First-principles data

[TASK on r²SCAN geometries] 3.0×10²¹ cm⁻³ Mn-doped SiC (polytype 4H, P63mc, Si-site dopant fraction 6.25%), charge-neutral periodic doping, quasicubic site bonded to 4 carbon atoms, cell fixed to the undoped r2SCAN lattice, dopant site symmetry 3m, no spin-orbit interaction (remark: not checked against measurements; another form is close in energy, and other methods may prefer it): calculated second-lowest majority-spin impurity band in the forbidden gap, mean energy relative to the valence band edge = 1.65 eV, calculated lower band edge of the next-to-lowest majority-spin impurity band in the gap, above EV = 1.15 eV, calculated upper band edge of the second-lowest majority-spin defect band in the gap, relative to the valence band top = 2.22 eV, filling of the second-lowest majority-spin dopant-induced band in the gap = 6 %, Mn character of the second-lowest majority-spin impurity band in the band gap = 46 %, weight of the second-lowest majority-spin in-gap impurity band on the atoms neighboring Mn = 33 %
[HSE06 on r²SCAN geometries] tungsten-doped rutile GeO2 (P42/mnm), 4.17% Ge-site substitution, 1.5×10²¹ cm⁻³, periodic charge-neutral dopants, lattice of the undoped crystal from r2SCAN, site point group mmm, no spin-orbit coupling (remark: not checked against measurements; another form is close in energy, and other methods may prefer it): calculated second-lowest majority-spin impurity band in the forbidden gap, mean energy relative to the valence band edge = 3.02 eV, calculated lower band edge of the next-to-lowest majority-spin impurity band in the gap, above EV = 2.99 eV, calculated upper band edge of the second-lowest majority-spin defect band in the gap, relative to the valence band top = 3.06 eV, filling of the second-lowest majority-spin dopant-induced band in the gap = 100 %, W character of the second-lowest majority-spin impurity band in the band gap = 70 %, weight of the second-lowest majority-spin in-gap impurity band on the atoms neighboring W = 20 %
[LAK on r²SCAN geometries] zinc-blende SiC (3C, F-43m) with 6.25% Tl substitution on the C sublattice (3.0×10²¹ dopants/cm³), regularly spaced neutral dopants, constrained to the pristine r2SCAN cell, no SO coupling (remark: not checked against measurements; its carriers are neither clearly free nor bound; the valence band edge is ill-defined): calculated second-lowest majority-spin impurity band in the forbidden gap, mean energy relative to the valence band edge = 1.51 eV, calculated lower band edge of the next-to-lowest majority-spin impurity band in the gap, above EV = 1.20 eV, calculated upper band edge of the second-lowest majority-spin defect band in the gap, relative to the valence band top = 1.94 eV, filling of the second-lowest majority-spin dopant-induced band in the gap = 100 %, Tl character of the second-lowest majority-spin impurity band in the band gap = 31 %, weight of the second-lowest majority-spin in-gap impurity band on the atoms neighboring Tl = 24 %